HgPb3Te4 (Pm-3m) was studied in r²SCAN, where its ΔHf equals -0.36 eV per atom.
Cr substituting for Cu in AgCu2BiF8 (I422) (1 in 4) was studied in PBEsol (remark: doubtful: the moment doesn't fit the electron count, so bands are partly filled on this k-mesh), where its theoretical max. energy gap near EF equals 1.773 eV and its theoretical HOMO-LUMO gap equals 0.000 eV.
Within r2SCAN+D3(BJ)-ATM, a neutral Te-site vacancy (V_Te) (site 2 of 4) in a sheet of ordered W0.25Mo0.75SeTe (72-atom supercell) (remark: doubtful) is found to have an electron affinity (EA) of 4.60 eV.
Within PBEsol, a neutral Fr-site vacancy (V_Fr) in FrLiPo (P4/nmm) (24-atom host supercell, chemical potentials taken from the elemental phases) is found to have a formation energy E_f of 2.28 eV.
Cd on the Pd site (Cd_Pd) (10-fold site) in ScPdSn (P-62c) (1 out of 12) was studied in PBEsol (remark: doubtful), where its N(E) within ~0.4 eV of EF equals 0.387 states/eV per atom.
Within PBEsol, a neutral Mg-site vacancy (V_Mg) in MgGa5 (C2/m) (36-atom supercell) is found to have a N(E) within ~0.4 eV of EF of 0.369 states/eV per atom.
Sc6As5Se (C2/m) was studied in r²SCAN, where its mean atomic volume equals 20.5 Å³ per atom.
A (11-20) film of KIrF6 (about 8 Å thick (on the ordered crystal's own axes), with Cl for the outermost F) was studied in HSE06, where its largest single-site spin moment (m_max) equals 1.259 μ_B.